Fe-Co-Pt compound Fe₁₄CoPt (Pm3̄m) by PBEsol+DMFT => largest lasting moment of a d shell in the paramagnet 2.148 μB, largest instantaneous moment of a d shell 2.538 μB
ZrSn₃Se₈ (zirconium tin selenide) (P2/m) by HSE06+D3 => volume 26.6 Å³ per atom
tetragonal NaBH₄(001) (P4₂/nmc), 11.6 Å thick by BEEF-vdW => ionization energy 7.30 eV
In₂Ga₂Te₃S₃ (Cm) by rev-vdW-DF2 => formation energy -0.43 eV per atom
Nb2WMo6 (C2/m) by HSEsol => density of states within about 0.2 eV of the Fermi level 0.408 states/eV per atom
Y4SnBi2 (I-42d), Pb substituting for Sn, 1 in 4 by DFT-PBEsol => substitution energy 0.47 eV
Cd₅Sn₃Se₈ (cadmium tin selenide) (R3̄m), neutral tin vacancy, 32-atom simulation cell by DFT-PBEsol => density of states within about 0.4 eV of the Fermi level 0.209 states/eV per atom
Y-Ag-Al compound YAg₂Al₂ (P4/nmm), (110) surface plane, 4.2 Å thick by N12 (remark: doubtful: it includes the strain energy of another functional's geometry) => surface energy 1.35 J/m²
D03-ordered Fe₃Al, substitutional copper impurity at the aluminum site, 1 of 8 replaced by EV93 => density of states within about 0.4 eV of the Fermi level 0.885 states/eV per atom, spin polarisation near the Fermi level -43.64 %, net spin moment of the cell 50.04 μB, largest spin moment on one atom 2.371 μB
Fe4PdNi7 (P-1), neutral Ni-on-Fe antisite (next to 3 Fe, 8 Ni and 1 Pd), 24-atom cell by HSE12s => density of states within about 0.4 eV of the Fermi level 0.245 states/eV per atom, spin polarisation near the Fermi level -17.42 %, net spin moment of the cell 37.12 μB, largest spin moment on one atom 3.429 μB
ZrPtSi (zirconium platinum silicide) (P6̄2m) by DFT-PBEsol (remark: without LO-TO splitting) => highest zone-center phonon 368 cm⁻¹
MgB₂F₈ (C2/m), neutral boron vacancy, 33-atom simulation cell by r²SCAN+D3(BJ) => mean outward shift of the defect site's first shell of neighbours -0.114 Å, largest shift of a host atom 1.529 Å